Computed values

Compound	Space group	Case	Functional	Remark	Result
diamond cubic Si	Fd-3m	Sn on Si's site next to interstitial C, charge 0, Cs symmetry, local vibrational mode: the 2nd highest of 3	PBEsol at r²SCAN's lattice	-	harmonic frequency calculated in the 64-atom host supercell with one k-point 852 cm⁻¹
hydroxylated (101) face of α-cristobalite SiO2 with 4.9 OH nm⁻² present as single silanols	-	band of the rock of CH3 bonded to O (6 modes per cell) at the reacting site after the step O-H* + Hf(OMe)4 → O-Hf(OMe)3* + MeOH, A_cell = 1.6 nm²	r²SCAN+rVV10	such values missed their lab check in r2SCAN+rVV10; the product may have lower forms	mean harmonic wavenumber weighted by IR intensity 1184 cm⁻¹; harmonic wavenumber after deuteration (H → D) 916 cm⁻¹